Q: What does r2SCAN+U give for monoclinic CaNiNpO6 [C2/c]?
A: The electron density of states mass is 23 m_e, the effective density of conduction states at 300 K is 2.8e+21 per cm³, the distance to the next conduction band of its spin is 0.00 eV, the hole mass is 9.7 m_e, the hole density of states mass is 11 m_e and the effective density of valence states at 300 K is 9.2e+20 per cm³.

Q: What does r²SCAN give for rhombohedral Mg2GaVO6 [R3]?
A: The electron density of states mass is 2.7 m_e, the effective density of conduction states at 300 K is 1.1e+20 per cm³, the distance to the next conduction band is 0.27 eV, the hole mass is 2.6 m_e, the hole density of states mass is 5.9 m_e and the effective density of valence states at 300 K is 3.6e+20 per cm³.

Task: estimate the r²SCAN result for Cs2Pa3ReO12 [R-3m].
Answer: electron density of states mass 18 m_e, effective density of conduction states at 300 K 1.9e+21 per cm³, distance to the next conduction band 0.00 eV, hole mass 3.0 m_e, hole density of states mass 2.6 m_e and effective density of valence states at 300 K 1.1e+20 per cm³

Task: estimate the r²SCAN result for rhombohedral K3AgHf3S8 [R-3m].
Answer: electron density of states mass 2.8 m_e, effective density of conduction states at 300 K 1.2e+20 per cm³, distance to the next conduction band 0.00 eV, hole mass 0.81 m_e, hole density of states mass 2.3 m_e and effective density of valence states at 300 K 8.9e+19 per cm³

Q: What does r²SCAN give for monoclinic AgNb13O33 [C2]?
A: The electron density of states mass is 1.8 m_e, the effective density of conduction states at 300 K is 6e+19 per cm³, the distance to the next conduction band is 0.09 eV, the hole mass is 4.3 m_e, the hole density of states mass is 6.8 m_e and the effective density of valence states at 300 K is 4.5e+20 per cm³.

Task: estimate the r²SCAN result for Ho2Si2O7 [Pnma].
Answer: electron density of states mass 0.46 m_e, effective density of conduction states at 300 K 7.7e+18 per cm³, distance to the next conduction band 0.67 eV, hole mass 4.5 m_e, hole density of states mass 6.3 m_e and effective density of valence states at 300 K 4e+20 per cm³

Task: estimate the r²SCAN result for Ca6Cu3N5 [P42mc].
Answer: electron density of states mass 0.69 m_e, effective density of conduction states at 300 K 1.4e+19 per cm³, distance to the next conduction band 0.40 eV, hole mass 6.1 m_e, hole density of states mass 6.4 m_e and effective density of valence states at 300 K 4e+20 per cm³

Task: estimate the r2SCAN+rVV10 result for orthorhombic Fr3PaSe4 [Cmmm].
Answer: electron density of states mass 10 m_e, effective density of conduction states at 300 K 8.3e+20 per cm³, distance to the next conduction band 0.00 eV, hole mass 1.0 m_e, hole density of states mass 1.1 m_e and effective density of valence states at 300 K 3e+19 per cm³

Task: estimate the r2SCAN+U result for gadolinium ferrite perovskite.
Answer: electron density of states mass 4.5 m_e, effective density of conduction states at 300 K 2.4e+20 per cm³, distance to the next conduction band of its spin 0.00 eV, hole mass 2.2 m_e, hole density of states mass 2.7 m_e and effective density of valence states at 300 K 1.1e+20 per cm³

Task: estimate the r²SCAN result for rhombohedral K2TiW3O12 [R-3m].
Answer: electron density of states mass 3.8 m_e, effective density of conduction states at 300 K 1.9e+20 per cm³, distance to the next conduction band 0.00 eV, hole mass 2.2 m_e, hole density of states mass 8.9 m_e and effective density of valence states at 300 K 6.7e+20 per cm³

Q: What does r2SCAN+U+rVV10 give for KAlVCl6 [P-31c]?
A: The electron density of states mass is 19 m_e, the effective density of conduction states at 300 K is 2.1e+21 per cm³, the distance to the next conduction band of its spin is 0.00 eV, the hole mass is 45 m_e, the hole density of states mass is 21 m_e and the effective density of valence states at 300 K is 2.3e+21 per cm³.

Task: estimate the r2SCAN+rVV10 result for orthorhombic KCaBr2Cl [Cmcm].
Answer: electron density of states mass 0.87 m_e, effective density of conduction states at 300 K 2e+19 per cm³, distance to the next conduction band 0.20 eV, hole mass 2.1 m_e, hole density of states mass 1.9 m_e and effective density of valence states at 300 K 6.5e+19 per cm³

Q: What does r2SCAN+rVV10 give for orthorhombic K3AuI2 [Immm]?
A: The electron density of states mass is 5.7 m_e, the effective density of conduction states at 300 K is 3.4e+20 per cm³, the distance to the next conduction band is 0.73 eV, the hole mass is 7.3 m_e, the hole density of states mass is 10 m_e and the effective density of valence states at 300 K is 8.3e+20 per cm³.

Task: estimate the r2SCAN+rVV10 result for orthorhombic Ag2PdBr4 [Cmce].
Answer: electron density of states mass 3.1 m_e, effective density of conduction states at 300 K 1.4e+20 per cm³, distance to the next conduction band 0.00 eV, hole mass 0.78 m_e, hole density of states mass 1.0 m_e and effective density of valence states at 300 K 2.7e+19 per cm³

Task: estimate the r²SCAN result for monoclinic ordered Rb0.5Na0.5RuO4 [P2/c].
Answer: electron density of states mass 5.4 m_e, effective density of conduction states at 300 K 3.2e+20 per cm³, distance to the next conduction band of its spin 0.00 eV, hole mass 15 m_e, hole density of states mass 13 m_e and effective density of valence states at 300 K 1.2e+21 per cm³

Q: What does r²SCAN give for monoclinic Hf2(PO4)2(SeO4) [Cc]?
A: The electron density of states mass is 3.3 m_e, the effective density of conduction states at 300 K is 1.5e+20 per cm³, the distance to the next conduction band is 0.26 eV, the hole mass is 6.7 m_e, the hole density of states mass is 7.2 m_e and the effective density of valence states at 300 K is 4.8e+20 per cm³.